Compound, Symmetry, Case, Method, Remark, Result
non-crystalline SiO2 with 4.1 surface OH groups per square nanometer, -, "HfCl4 adsorbed on a full inhibitor layer of (dimethylamino)trimethylsilane (bound by SiMe3(NMe2) + H* → SiC3H9* + C2H7N; 2.8 per nm²), less one molecule per cell,, 1.45 nm² slab cell, gas phase at 10 Pa", transition-state theory on ωB97M-V//r2SCAN+rVV10, not checked against measurements; one patch of a glass that a learned potential made; the slab has a lower form; with estimated vibrations, "lg θ_eq for molecular adsorption at 250 °C, with no reactions considered -3.1"
amorphous In-Ga-Zn-O (In:Ga:Zn = 1:2:1), -, "O atom (bonded to 3 Ga at 1.83 to 1.88 Å), melt-quench model no. 1, without defects", LAK on r2SCAN geometries, such values missed their lab check; a learned potential made the glass, C_Q (e²qQ/h) of ¹⁷O 4.99 MHz
W on N's site in free-standing monolayer h-BN, -, -, rev-vdW-DF2, "depends on the cell's size; a lower bound, as the guest's own compounds aren't counted; not checked against measurements", "E_f (q = 0, B-rich, μ_W = μ(bcc W)) 8.80 eV; E_f (q = 0, N-rich, μ_W = μ(bcc W)) 11.35 eV"
reaction Ir(C2H4)2(Cp)* + H* → Ir(C2H4)2* + CpH* on Si-terminated IrSi(011) (axes b < a < c), -, -, optB88-vdW//rev-vdW-DF2, "this method puts whole depositions too far uphill; an adsorbed state has a lower form, perhaps behind a barrier", ΔE_rxn (species adsorbed separately) -2.17 eV
clean bixbyite In2O3(111) surface, -, "surface In atom (bonded to 5 O, and to O of the adsorbate; 1.3 Å below the adsorbate-free surface's top heavy atom; one of 2 alike) beside the adsorbed product of the step MoO2Cl2 → MoO2Cl* + Cl*, at a coverage of 0.56/nm²", PBEsol ΔSCF on r2SCAN+rVV10 geometries, "its lab check passed, but had no case like this; its calibration, in a metal, may not carry over; the product may have lower forms", "In 3d5/2 core-level binding energy (CLBE, from the surface's pre-adsorption vacuum level, aligned to one measured peak) 449.38 eV"
bare RuAl(110), -, "surface Ru atom (bonded to H, 6 Al and 4 Ru, and to Si of the adsorbate; 0.1 Å above the adsorbate-free surface's top heavy atom; one of 2 alike) beside reacted SiH3(NEt2) (split into C4H11NSi (on Al and Ru) and 2 × H (on Ru)), coverage 1.00 per nm²", r2SCAN ΔSCF on r2SCAN+rVV10 geometries, "its lab check passed, but had no case like this; its calibration, in a metal, may not carry over; other products may be lower", Ru 3d5/2 core-electron binding energy (CEBE) from E_F on a scale anchored to one measured line 278.95 eV
Ti segregant at the coincidence interface between Cu(111) and β-Si3N4(0001), -, "interfacial solute density of one atom per 0.50 nm², 9:1 surface cells in coincidence at 0°, Si3N4 side strained by -0.3% and -0.3%", RPBE, "the same calculation in r2SCAN missed its lab check; an idealized interface, with no sites tried inside the Si3N4; the conductor would break within itself first; the fracture surfaces are metastable; includes a transfer of charge that parted faces wouldn't have", "Rice-Wang strengthening energy per solute atom (positive = strengthening, negative = embrittling), solute remaining on the Si3N4 surface -0.30 eV"
N on O's site in amorphous In-Ga-Zn oxide (In:Ga:Zn = 5:1:3), -, "at an O site originally bonded to Zn at 2.06 Å, In at 2.09 Å, In at 2.12 Å, In at 2.46 Å", HISS, "a learned potential made the glass; not checked against measurements, and a related check on crystals missed; one site in one model", (+/-) CTL below the CBM 0.88 eV; (+/-) CTL above the VBM 2.06 eV
CH2NHC* → CHNHC* + H* on Ni(111), -, -, rev-vdW-DF2, -, "stretched C-H bond length in the TS geometry (bond breaking) 1.69 angstrom; magnitude of the imaginary frequency at the transition state in the rigid-slab approximation 837 cm-1; q_ads(TS), net Bader charge -0.60 e; ZPVE correction to the forward barrier height -0.18 eV"
bare β-Si3N4(0001), -, "band of the antisymmetric Si-N stretch of N bonded to Hf and two Si (3 modes per cell) at the reacting site after the step HfCl4 → HfCl3* + Cl*, 1.5 nm² cell", PBEsol, not checked against measurements; the product may have lower forms, IR intensity per cell from the dynamic dipole normal to the surface 50 km/mol
clean W(110), -, "reaction [S]* + Mo(NMe2)4 → NMe2* + [S]Mo(NMe2)3* (Mo(NMe2)4 = tetrakis(dimethylamido)molybdenum) at a full inhibitor layer of butanethiol (bound by BuSH → C4H9* + S* + ½ H2; 2.7 per nm²), less one molecule per cell,, 1.48 nm² slab cell, gas phase at 10 Pa", transition-state theory on r2SCAN+rVV10, "not checked against measurements; from a constrained structure, not a true saddle; the top may be a constrained point on the way into the layer; with estimated vibrations", log10 of the prefactor of the reaction from the adsorbed state in s⁻¹ at 250 °C 9.0; log10(k/s⁻¹) from the adsorbed state at 250 °C 0.8
"RhF4(ads) → RhF3(ads) + F(ads) on Si-terminated RhSi(011) (MnP type, axes b < a < c)", -, -, rev-vdW-DF2, this method puts whole depositions too far uphill, ΔE_rxn (species adsorbed separately) -1.14 eV
elementary step SiH3OCH(CH3)2* → CH3CH(CH3)O* + SiH3* over the Si termination of C49-TiSi2(021) indexed with a < c < b, -, -, RPBE//rev-vdW-DF2, DFT didn't follow the whole path, apparent activation energy relative to the gas-phase reactant 1.29 eV
indium mononitride, "P6_3mc, #186", "arsenic on an indium site at an I1-type (0001) stacking fault, q = 0", HSE06 on r2SCAN geometries, not checked against measurements; the reference site may not be converged; the charge may not stay on the guest, "E_seg at the site nearest the fault plane, negative for binding -0.056 eV; ΔE_seg (most favorable site near the fault, negative = segregation favored) -0.074 eV"
"(2×1)-reconstructed Si(100) with OH/H-capped dimers (one of each per dimer), every OH on the same side of the row", -, "etch step (*Si)2(*SiH)Si(OH) + H2O(g) → (*Si)(*SiH)Si(OH)2 + *SiH (H2O breaking the Si-Si back bond), A = 1.18 nm² per surface cell", ωB97M-V//r2SCAN+rVV10, r2SCAN+rVV10 missed its lab check on barriers, barrier height measured from the adsorbed state 1.65 eV; ΔE_TS (relative to the separated reactants) 1.01 eV; backward reaction barrier 1.65 eV
gaseous Ru(O)H2, -, name: dihydridooxoruthenium, ωB97X-D3(BJ), -, "vibrational wavenumber in the harmonic approximation (mode 1 out of 6, lowest first) 592 cm-1; vibrational wavenumber in the harmonic approximation (mode 2 out of 6, lowest first) 618 cm-1; vibrational wavenumber in the harmonic approximation (mode 3 out of 6, lowest first) 712 cm-1; vibrational wavenumber in the harmonic approximation (mode 4 out of 6, lowest first) 1029 cm-1; vibrational wavenumber in the harmonic approximation (mode 5 out of 6, lowest first) 2152 cm-1; vibrational wavenumber in the harmonic approximation (mode 6 out of 6, lowest first) 2204 cm-1"
otherwise H-covered 4H-SiC(0001) with bilayer steps, -, "reaction SiCl2(g) → SiCl2* (addition to dangling bonds; the Si atom bridges the two sites) at two neighbouring atoms of a step's edge (bare C and bare C), 2.62 nm² cell", r2SCAN+rVV10, this method missed its lab check on barriers; a lower path may exist; a spin crossing wasn't calculated; other bonds change too, ΔE‡ (from the adsorbed state) 0.05 eV; energy of the transition state above the separated reactants -2.34 eV; backward reaction barrier 0.26 eV
amorphous HfO2 with 6.7 OH per nm², -, "reaction O-H* + Hf(MeCp)2Me2 → O-Hf(MeCp)2Me* + CH4 (Hf(MeCp)2Me2 = dimethylbis(methylcyclopentadienyl)hafnium) at a full inhibitor layer of aniline (bound by aniline + OH* → C6H6N* + H2O; 4.2 per nm²), less one molecule per cell,, 1.19 nm² cell, gas at 10 Pa", transition-state theory on r2SCAN+rVV10, "not checked against measurements; a surface atom is drawn up, over an unknown barrier; an unconfirmed saddle; one patch of a glass that a learned potential made; with estimated vibrations", log10 of the prefactor of the reaction from the adsorbed state in s⁻¹ at 250 °C 11.3; log10(k/s⁻¹) from the adsorbed state at 250 °C -9.2
gas-phase negative ion formation via e⁻ + IrOBr3 → IrOBr2 + Br⁻, -, -, r2SCAN-D4//ωB97X-D3(BJ), not checked against measurements, thermodynamic threshold energy at 0 K -1.38 eV
splitting of RuO(g) into atomic ruthenium and atomic oxygen, -, -, ωB97M-V//ωB97X-D3(BJ), not checked against measurements; an atom's spin-orbit lowering may be too small, bond dissociation energy (BDE) at 0 K 4.66 eV
antipolar Pbca HfO2 doped with 75 cat.% Zr that successively fills adjacent cation planes perpendicular to the b axis of the polar phase, -, "Zr24Hf8O64 supercell, zero stress", r2SCAN+rVV10, -, average Bader charge of Zr 2.69 e; average Bader charge of Hf 2.73 e; average Bader charge of O -1.35 e
surface step AlI* + H* → Al* + HI* on the Al/Sc-terminated Al3Sc(111) surface, -, -, harmonic transition-state theory on rev-vdW-DF2, "this method missed its lab check on barriers; only an estimate, as no saddle converged", "log10 of the forward rate constant in s⁻¹ at 200 °C, per site at unit coverages -10.3; log10 of the forward rate constant in s⁻¹ at 300 °C, per site at unit coverages -6.2; log10 of the forward rate constant in s⁻¹ at 400 °C, per site at unit coverages -3.3; base-10 logarithm of the per-site reverse rate constant in s⁻¹ at 300 °C and unit coverages 6.7"
"(Zn, Ti)-codoped w-AlN with Zn on 8.33% and Ti on 8.33% of cation sites", -, "no applied stress, one SQS realization with cell contents Al40Zn4Ti4N48", HSE06, the same calculation in r2SCAN+rVV10 missed its lab check, "high-frequency dielectric constant perpendicular to the c axis 4.53; electronic contribution-only relative permittivity ε_∞,33, 3 ∥ c 4.86"
CuAl intermetallic, "C2/m, #12", "0.2 at.% excess Cu, monoclinic angle β = 125°", PBEsol + dilute-defect thermodynamics, the same calculation in r2SCAN missed its lab check on diffusion in compounds, "apparent activation energy for a-axis diffusion by the Al vacancy mechanism at 300 °C, vacancy formation plus migration 1.72 eV; apparent activation energy for a-axis diffusion by the Cu vacancy mechanism at 300 °C, vacancy formation plus migration 1.92 eV; Q_eff (E_f + E_m) for diffusion via Al interstitials, ∥ a, 300 °C 2.26 eV; Q_eff (E_f + E_m) for diffusion via Cu interstitials, ∥ a, 300 °C 1.90 eV"